According to r2SCAN meta-GGA, tungsten incorporated on the lutetium sublattice in zircon LuVO$_4$ (25% W doping) has a net spin magnetisation per cell of 1 μ_B.